Calculated properties

Compound; Symmetry; System; Theory; Highest power factor over relaxation time (300 K) [×10¹⁰ W/(m K² s)]; Highest power factor over relaxation time (600 K) [×10¹⁰ W/(m K² s)]; Highest power factor over relaxation time (900 K) [×10¹⁰ W/(m K² s)]
SnCa₂; Pnma; electrons in the conduction band; HSE06 + spin-orbit coupling; 12; 31; 53